DFT results

According to one-shot HSE06 on r2SCAN+rVV10 orbitals and geometries, an unsupported (111) nanosheet of 5 cation layers taken from the cubic P4̄3m polymorph of HfO₂ (at +1.5% biaxial strain, bare, held to its symmetry) (remark: not checked against measurements; keeps its phase only while its symmetry is held; the k-mesh can miss a band edge) has an ionization energy at the positive polar face of 7.63 eV, an IP on the negative side of the polarization of 7.58 eV, a χ (P⁺ surface) of 2.06 eV, an electron affinity E_vac − EC on the side with negative bound polarization charge of 2.02 eV and a calculated band gap (counting any surface states) of 5.57 eV.